First-principles data

[r2SCAN] Hf7N8 (11-1) in P-1: surface energy = 1.82 J m⁻²